bare (100) face of TiN, (2,4-dimethylpentadienyl)(ethylcyclopentadienyl)ruthenium adsorbed on a full inhibitor layer of acetic acid (bound by AcOH → C2H3O2* + ½ H2; 5.6 per nm²), less one molecule per cell,, 1.78 nm² surface unit cell, gas-phase pressure of 10 Pa / transition-state theory on r2SCAN+rVV10 (remark: not checked against measurements; with estimated vibrations) / log10 of the equilibrium fractional coverage by the intact molecule, ignoring reactions (250 °C) -3.5
a-Al₂O₃ with an OH site density of 7.2 sites/nm², reaction O-H* + MoCl5 → O-MoCl4* + HCl at a full inhibitor layer of acetic acid (bound by AcOH + OH* → C2H3O2* + H2O; 5.4 per nm²), 1.11 nm² supercell / r2SCAN+rVV10 (remark: a surface atom is drawn up, over an unknown barrier; an unconfirmed saddle; one patch of a glass that a learned potential made; other bonds change too; the reference layer relaxed to a lower form; the slab has a lower form) / reacting H-Cl distance at the transition state 1.47 Å / reacting Mo-O distance at the transition state 1.86 Å / reacting O-H distance at the transition state 1.31 Å / reacting Mo-Cl distance at the transition state 2.81 Å
a-InGaZnO₄ obtained at a quenching rate of 270 K ps⁻¹, O atom (bonded to 2 In, 1 Ga and 1 Zn at 1.92 to 2.24 Å), no defects, quench #7 / LAK on r2SCAN geometries (remark: such values missed their lab check; a learned potential made the glass) / quadrupole coupling C_Q of ¹⁷O 1.81 MHz
H-covered Si(110) surface, apart from the reacting sites, reaction Ge2H6(g) → GeH3* + GeH3* (dissociative adsorption) at two bonded surface atoms (bare Ge and bare Ge), 1.25 nm² surface cell / r2SCAN+rVV10 (remark: this method missed its lab check on barriers) / activation barrier (from the adsorbed state) 0.75 eV / transition-state energy (relative to the separated reactants) 0.29 eV / overall barrier (largest rise from any state to a later one) 0.75 eV
one Al atom on a free-standing pristine MoS₂ monolayer with the trigonal prismatic 1H structure / r2SCAN+rVV10 (remark: this method missed its lab check) / binding energy (at its deepest site, against the free atom, positive if bound) 1.57 eV / energy relative to the free atom (at the transition state for passing through) 1.89 eV / energy relative to bulk Al (at its deepest site) 2.16 eV / energy relative to bulk Al (at the transition state for passing through) 5.62 eV
gaseous Ta(OH), name: hydroxotantalum / r2SCAN-D4//ωB97X-D3(BJ) (remark: the singlet is spin-contaminated, so the true gap is probably about twice this) / electronic energy of the singlet relative to the triplet 0.02 eV
the gas-phase dissociative electron attachment e⁻ + Si(O)Me → SiO + CH3⁻ / ωB97M-V//ωB97X-D3(BJ) (remark: not checked against measurements) / thermochemical threshold energy at 0 K 0.81 eV
gas-phase DEA reaction TiHCl₃ + e⁻ → TiCl₃⁻ + H / r2SCAN-D4//ωB97X-D3(BJ) (remark: not checked against measurements) / thermochemical threshold energy at 0 K 0.43 eV
low-cristobalite SiO₂(101) (single-silanol coverage: 4.9 nm⁻²), band of the O-H stretch of weakly hydrogen-bonded OH bonded to Si (one mode per cell) at the reacting site before the step O-H* + Si(nPr)Cl3 → O-SiCl3* + C3H8, cell area 1.6 nm² / rev-vdW-DF2 (remark: such values missed their lab check in r2SCAN+rVV10) / harmonic wavenumber 3540 cm-1
CO adsorbed on a freestanding MoS₂ monolayer with one S vacancy per 16 top-layer S sites, molecularly adsorbed at 0.72 per nm² / r2SCAN+rVV10 (remark: not checked against measurements; not fully relaxed) / adsorption energy (negative if bound) -1.18 eV
C₆H₆/MoSi₂(101̄1) (hexagonal phase, Si termination) / RPBE//rev-vdW-DF2 (remark: the same calculation in rev-vdW-DF2 missed its lab check) / adsorption energy (negative if bound) 0.24 eV / formation energy (against CH4(g) and H2(g)) 7.23 eV
one V atom on free-standing monolayer 1H-TaS2 with two S vacancies, one in each face and as close as they can be / rev-vdW-DF2 (remark: the same calculation in r2SCAN+rVV10 missed its lab check) / binding energy (at its deepest site, against the free atom, positive if bound) 5.06 eV / energy relative to the free atom (at the transition state for passing through) -3.05 eV / energy relative to bulk V (at its deepest site) 0.50 eV / energy relative to bulk V (at the transition state for passing through) 2.52 eV / energy relative to an adatom on the pristine sheet (at its deepest site) 0.41 eV / energy relative to an adatom on the pristine sheet (at the transition state for passing through) 2.42 eV
the reaction Ir(Me-amd)(CO)2* → Ir(Me-amd)(CO)* + CO* on Ir(111), Me-amd: N,N'-dimethylacetamidinate / RPBE//rev-vdW-DF2 (remark: this method puts whole depositions too far uphill) / reaction energy (each species adsorbed separately) 0.11 eV
A-type lanthanum(III) oxide, bromine substitutional on oxygen, site 1a (6 La, 6 O neighbours, ⟨d⟩ = 2.94 Å), growth regime that favours it most, Δμ(Br) = -3.84 eV, Δμ(O) = -6.12 eV / r2SCAN with HSE06 band edges (remark: a lower state may be missing; not checked against measurements) / formation energy with Fermi level at valence band top (charge +1) -2.15 eV / formation energy with Fermi level in mid gap 0.49 eV
a-Ta₂O₅ with an OH site density of 4.7 sites/nm², reaction [C4H9O3P]H* + HfCl4 → [C4H9O3P]HfCl3* + HCl at a full inhibitor layer of butylphosphonic acid (bound by BuPO3H2 + OH* → PC4H10O3* + H2O; 4.7 per nm²), less one molecule per cell,, 1.27 nm² supercell / rev-vdW-DF2//r2SCAN+rVV10 (remark: not checked against measurements; a chelated product may be lower; one patch of a glass that a learned potential made; the reference layer relaxed to a lower form; the slab has a lower form) / reaction energy (from the separated reactants to the separated products) -0.26 eV
bare (111) face of platinum, HfCl4 adsorbed on a full inhibitor layer of trimethoxy(propyl)silane (bound by Si(nPr)(OMe)3 → SiC6H15O3* + ½ H2; 1.8 per nm²), less one molecule per cell,, 1.67 nm² surface unit cell, gas-phase pressure of 10 Pa / transition-state theory on rev-vdW-DF2//r2SCAN+rVV10 (remark: not checked against measurements; with estimated vibrations) / log10 of the equilibrium fractional coverage by the intact molecule, ignoring reactions (250 °C) 0.0